DFT results

When the splitting of surface-bound Ni(CH₂CHCH₂)₂ into surface-bound Ni(CH₂CHCH₂)(CH₂CHCH) and H on the Ni/Si-terminated (111) face of NiSi already carrying 2.6 N(CH₃)₂ adsorbates per square nanometer (in-plane cell area 1.16 nm²) is calculated with harmonic transition-state theory on rev-vdW-DF2 (remark: this method missed its lab check on clean surfaces' barriers; the layer rearranges into a higher form than its reference, and a lower one may exist; any barrier to entering the layer is left out; may be too fast, as any rise to the separated fragments isn't counted), the log10 γ (reaction probability per gas-phase collision with the surface, no blocking by the layer, 300 °C) is 0.0.
We ran DFT (r2SCAN) on an O atom (bonded to 2 In and 2 Zn; 3.45 Å from the defect) at an O vacancy with one H 3.8 Å away (charge -1; as H on metal; the missing O was bonded to 1 Ga and 2 Zn; the metals nearest to the vacant site are In at 1.6 Å, In at 1.8 Å, Zn at 1.9 Å, Zn at 3.5 Å and In at 3.6 Å) in amorphous 5:1:3 indium-gallium-zinc oxide (remark: such values missed their lab check; a learned potential made the glass; it may ionize in a larger cell; metals trap two of the electrons, and in HSE06 such forms are almost never as stable as charge +1) and found that its ¹⁷O quadrupolar coupling constant C_Q is -2.47 MHz and its electric field gradient asymmetry parameter is 0.60.
When the band of the C-H stretch of CH3 bonded to N (one mode per cell) at the reacting site after the step Hf(NMe2)4 → Hf(NMe2)3* + NMe2* on bare (101̄0) surface of GaN (in-plane cell area of 1.0 nm²) is calculated with DFT-PBEsol (remark: the product may have lower forms), the harmonic wavenumber is 3013 1/cm.
We ran r²SCAN ΔSCF on r²SCAN+rVV10 geometries on a surface O atom (bonded to O and 3 La; 1.4 Å below the adsorbate-free surface's top heavy atom) beside reacted SF6 (split into F4S (on La) and 2 × F (on La)) on pristine (0001) facet of hexagonal-phase La₂O₃ (adsorbed at an areal density of 0.83/nm²) (remark: its lab check passed, but had no case like this; the substrate's O line converged slowly; other products may be lower) and found that its initial-state contribution to the O 1s core-level shift relative to the substrate peak is 2.61 eV.
We ran ωB97X-D3(BJ) on the product complex of the gas-phase ligand exchange TiHI3 + AlH3 → TiH2I2 + AlH2I (singlet) and found that its ΔS with respect to the free reactants at 298 K and 1 bar is -158.7 J/(mol K), its length of the additional Ti-Al bond between the two reactants is 2.56 angstrom, its bond order (Mayer) of the additional Ti···Al bonding interaction between the reactants is 0.51, its length of the additional Ti-H bond between the two reactants is 1.90 angstrom, its bond order (Mayer) of the additional Ti···H bonding interaction between the reactants is 0.35 and its length of the additional H-Al bond between the two reactants is 1.66 angstrom.
We ran r²SCAN with a full core hole on an O atom (neighbours Ga at 1.85 Å (which has 4 O), Zn at 1.99 Å (4 O), In at 2.04 Å (5 O)) in amorphous InGaZnO4 of low density (4.75 g/cm³) (defect-free, quenched sample 6, 1 eV broadening, energy scale calibrated to ZnO's measured peak) (remark: such values missed their lab check; a learned potential made the glass) and found that its O K-edge absorption onset at a cross section of 0.25 Mb is 531.83 eV, its normalized first moment of the O K-edge XAS spectrum over 528–548 eV is 538.53 eV, its O K-edge XAS peak position (1st of 4 peaks) is 535.0 eV, its E_peak (O K-edge XAS, 2nd of 4 peaks) is 538.2 eV, its O K-edge absorption peak energy (3rd of 4 peaks) is 542.7 eV and its photon energy of the 4th of 4 absorption maxima at the oxygen K edge is 545.5 eV.
We ran HSE06 ΔSCF on r²SCAN+rVV10 geometries on an N atom (in a molecule with no bond to the surface; bonded to 2 C) of intact adsorbed 1,2,4-triazole on α-cristobalite SiO₂(101) slab terminated by 2.4 Me3SiO and 2.4 OH groups per nm² of surface (adsorbed at an areal density of 0.61/nm²) (remark: its lab check passed, but had no case like this; one of several forms of this termination) and found that its N 1s binding energy (referenced to the vacuum level of the adsorbate-free surface, calibrated to one measured line) is 404.08 eV.
When the reaction Hf* + 4 F* + 2 H(Me2amd)(g) → Hf vacancy + HfF2(Me2amd)2(g) + 2 HF(g) (Me2amd = N,N'-dimethylacetamidinate) at a top Hf atom (originally bonded to 6 F) on a-HfF₄ (surface area of 1.39 nm² per cell) is calculated with ωB97M-V//r²SCAN+rVV10 (remark: r2SCAN+rVV10 missed its lab check on which materials etch; one site of one small amorphous model), the energy of the overall reaction per atom removed is 3.58 eV.
When the etch reaction MgF2(s) + THF(g) → MgF2(THF)(g) of crystalline MgF₂ in P42/mnm is calculated with ωB97M-V//r²SCAN+rVV10 (remark: only r2SCAN+rVV10 has a lab check's verdict), the energy of the overall reaction per atom removed is 2.89 eV.
We ran HSE06 on r²SCAN geometries on an O atom (bonded to 2 In and 2 Zn; 3.61 Å from the defect) at interstitial H (charge +1; as a hydroxyl; nearest metals Zn at 2.4 Å, Ga at 2.5 Å, In at 2.7 Å, In at 2.7 Å and In at 3.0 Å) in amorphous In-Ga-Zn oxide (In:Ga:Zn = 5:1:6) (remark: such values missed their lab check; a learned potential made the glass; includes a lasting rearrangement of the glass; the sign means little, as η is near 1) and found that its ¹⁷O quadrupolar coupling constant C_Q is 1.30 MHz.
When perovskite BaTiO₃ where K substitutes for 1 Ba and Ta substitutes for 1 Ti, per 8 formula units (one fully relaxed SQS supercell, Cm symmetry, a_pc ≤ b_pc ≤ c_pc) is calculated with DFT-PBEsol (remark: not checked against measurements), the a is 3.993 angstrom, the b is 3.993 angstrom, the cell length c is 3.996 angstrom, the volume per f.u. is 63.71 Å3, the avg. ∠M–X–M (X = anion linking MX₆ octahedra) is 172.9 ° and the largest departure of a unit-cell angle from 90° is 0.1 °.
We ran ωB97X-D3(BJ) on the transition state of the gas-phase abstraction Rh(MeCp)(chd) + Br → Rh(cyclo[CH2CHCHCHCHCH])(MeCp) + HBr (doublet path; chd: 1,3-cyclohexadiene) and found that its bond-breaking C···H distance is 1.44 angstrom, its Mayer bond order of the scissile carbon–hydrogen bond is 0.39, its bond-forming Br···H distance is 1.63 angstrom and its Mayer's bond order for the nascent bromine-hydrogen bond is 0.60.
We ran harmonic transition-state theory on rev-vdW-DF2 on (CH₃)₂NNH₂* → CH₃N(CH₂)NH₂* + H* on Ru(0001) precovered with 4.9 C₂H₅/nm² (in-plane cell area 1.02 nm²) (remark: this method missed its lab check on clean surfaces' barriers; the layer has a lower arrangement that the search missed; the search may have missed a lower arrangement of the layer; may be too fast, as any rise to the separated fragments isn't counted) and found that its log10(k_1/s⁻¹), forward step, T = 200 °C is 5.0, its log10(k_1/s⁻¹), forward step, T = 300 °C is 6.2 and its log10(k_1/s⁻¹), forward step, T = 400 °C is 7.1.
We ran DFT (r2SCAN) on an O atom (bonded to 4 In; 4.00 Å from the defect) at an O vacancy holding one H (charge +1; as H on metal; the missing O was bonded to 1 In, 2 Ga and 1 Zn; nearest metals Ga at 1.8 Å, Zn at 1.8 Å, In at 2.2 Å, Ga at 2.9 Å and In at 3.7 Å) in amorphous 2:1:1 indium-gallium-zinc oxide (remark: such values missed their lab check; a learned potential made the glass) and found that its ¹⁷O quadrupolar coupling constant C_Q is -2.12 MHz and its electric field gradient asymmetry parameter is 0.38.
When a Zn atom (bonded to 4 O; 3.19 Å from the defect) at interstitial H (charge -1; as H on metal; nearest metals In at 1.8 Å, In at 1.9 Å, Ga at 2.9 Å, Ga at 3.0 Å and Ga at 3.1 Å) in amorphous 3:2:1 indium-gallium-zinc oxide is calculated with LAK on r²SCAN geometries (remark: such values missed their lab check; a learned potential made the glass; usually not the lowest form at this charge; includes a lasting rearrangement of the glass; the sign means little, as η is near 1), the ⁶⁷Zn quadrupole coupling constant (C_Q) is 18.8 MHz.
We ran hybrid DFT (HSE06) on O_{P} in GaAl₃P₄ in P4̄3m, cubic (chemically ordered alloy) (remark: this method missed its lab check) and found that its most positive stable charge state is 1 e and its lowest thermodynamically stable charge state is -1 e.
When an O atom (bonded to H and S; donating an H bond to O) of intact adsorbed MeSO3H on (1̄11)-oriented monoclinic ZrO₂ after surface hydroxylation (4.5 × 10¹⁴ OH/cm² in bridging sites) (adsorbed at an areal density of 0.75/nm²) is calculated with r²SCAN+rVV10 (remark: at best metastable, as a reacted form is lower; a bond of the surface opens), the internuclear distance of the oxygen-hydrogen bond is 1.08 angstrom, the internuclear distance of the oxygen-sulfur bond is 1.54 angstrom, the H-bond distance between its own H and the accepting O atom is 1.37 angstrom and the height along the surface normal, measured from the adsorbate-free slab's topmost heavy atom is 1.6 angstrom.
When interstitial Ag in zinc-blende GaSb in F-43m (with the pure elements as reservoirs) is calculated with rev-vdW-DF2 with HSE06 band edges (remark: an unsure finite-size correction; a lower state may be missing; not checked against measurements), the formation energy (E_F = E_g/2) is 1.46 eV and the lowest-formation-energy charge state at midgap is 1 e.
We ran r²SCAN+rVV10//rev-vdW-DF2 on CH₃CH₂I* → CH₃CHI* + H* on Rh(111) precovered with 3.0 CH₂CHCH₂/nm² (in-plane cell area 1.01 nm²) (remark: the same calculation in rev-vdW-DF2 missed its lab check on clean surfaces' barriers; the barrier may be too high, as the path starts above the reactants' lowest state; the slab's lower magnetic state isn't used) and found that its forward barrier E_a,fwd, referenced to the adsorbed reactant is 0.92 eV.
We ran PBEsol on HSE06 geometries on a nearest-neighbor Cu_{Zn}–S_{O} pair in wurtzite zinc(II) oxide (charge +1, spin 1, about Cs symmetry, nucleus: O with 4 Zn at 1.95 to 1.98 Å, 5.34 Å from the atom with the most spin, mean of 2 alike) (remark: another electronic state than HSE06's) and found that its ¹⁷O A_iso is -2.74 MHz, its A_dip(¹⁷O) (A∥ = A_iso + 2A_dip) is -1.96 MHz, its eQV_zz/h at the ¹⁷O nucleus is -0.58 MHz and its Voronoi spin population of the atom is 0.025 electrons.
We ran RPBE//r²SCAN+rVV10 on the reaction N-H* + BEt3 → N-BEt2* + C2H6 (first ligand exchange) on β-Si₃N₄(0001) (NH₂: 6.0/nm², NH: 6.0/nm²) (in-plane supercell area of 1.50 nm²) (remark: r2SCAN+rVV10 missed its lab check on barriers) and found that its transition-state energy above the adsorbed reactants is 1.35 eV, its E_TS relative to the separated reactants is 1.90 eV, its reverse barrier from the adsorbed products is 2.76 eV and its largest energy rise from any state to any later state along the reaction coordinate, including product desorption is 1.90 eV.
When the reaction O-H* + AlMe2(OiPr) → O-AlMe(OiPr)* + CH4 (first ligand exchange) on hydroxylated anatase TiO₂(001) (4.7 terminal OH nm⁻²) (A = 1.28 nm² per surface cell) is calculated with HSE06-D3(BJ)//r²SCAN+rVV10 (remark: not checked against measurements), the E_ads before reaction (negative = bound) is -2.26 eV, the reaction energy ΔE, separated reactants → separated products is -2.95 eV, the E_rxn at the most stable site found (separated products vs. separated reactants) is -3.53 eV, the E_rxn with the gaseous product still adsorbed, relative to the separated reactants is -3.14 eV and the desorption energy of the gaseous product is 0.19 eV.
When a nearest-neighbor N_{Se}–V_{Se} pair in cubic zinc(II) selenide (charge +1, Cs symmetry, local vibrational mode: the 2nd highest of 4) is calculated with PBEsol at r²SCAN's lattice (remark: the structure may be metastable in r2SCAN), the vibrational wavenumber in the harmonic approximation using a cell with 64 sites and a single k point is 539 1/cm.
We ran DFT (LDA) on a (001) BaTiO₃/BaZrO₃ perovskite SL (3/1 period, free-standing, orthorhombic Pmc2_1, a_pc ≤ b_pc) (remark: the same calculation in r2SCAN+rVV10 missed its lab check; the cell is polar, so this may be a frozen ferroelectric's response) and found that its ω_soft (E ∥ a) is 163 1/cm, its polar soft-mode frequency ω_SM along b is 163 1/cm, its c-axis soft-mode frequency is 144 1/cm, its fraction of the a-axis ionic permittivity due to the soft mode is 0.17, its soft-mode fraction of the ionic dielectric constant along b is 0.17 and its ratio of the soft-mode dielectric strength to the ionic permittivity along c is 0.60.